Calculated properties

1. wurtzite CdS [P63mc], -1% uniaxial strain along [1-100]: r2SCAN calculated smallest direct gap 1.592 eV [measured: unstrained CdS (P63mc): band gap 2.4 eV (bulk)]
2. Zn2Cd6SSe7 [P3m1, #156], +1.5% biaxial strain in the (0001) plane: HSE06 strain normal to the (0001) plane -1.158 %
3. TiGe [P63/mmc]: PBEsol resistivity times mean free path, ρλ (in the basal plane) 44.95 10⁻¹⁶ Ω m², resistivity times mean free path, ρλ (along c) 30.13 10⁻¹⁶ Ω m²
4. Ga2InBP4 [R3m, #160]: r2SCAN lattice constant a 3.781 Å, lattice constant c 37.61 Å, density 4.161 g/cm³, mean distance to the nearest neighbour 2.243 Å, shortest distance from B to its first shell of neighbours 1.956 Å, longest distance from B to its first shell of neighbours 1.956 Å
5. AgMgCl3 [R-3, #148]: LDA static permittivity 8.3
6. Zr2HfN [Immm, #71]: r2SCAN volume 18.1 Å³ per atom
7. BaAg2HfSe3S [P1]: r2SCAN volume 27.7 Å³ per atom
8. ordered LaCl1.5I1.5 [P-6, #174]: PET-MAD-S 1.6 (machine-learned potential) volume 32.3 Å³ per atom
9. hexagonal ZnTe [P63mc, #186], +2.4% biaxial strain in the (10-10) plane, other dimensions held: r2SCAN energy relative to the unstrained cell 11.48 meV/atom, mean in-plane stress, positive in tension 2.541 GPa
10. Al2RbCsS4 [C2, #5]: MS0 volume 30.7 Å³ per atom
11. orthorhombic SnAg3, -0.75% uniaxial strain along [010]: PBEsol calculated band gap 0.00 eV [measured: unstrained SnAg3 (Pmmn): band gap 0 eV (a metal, no gap)]
12. GaLaSe2 [P21, #4], +1% biaxial strain in the (001) plane: PBEsol lowest optical phonon at the zone centre (negative if imaginary) 32.38 cm⁻¹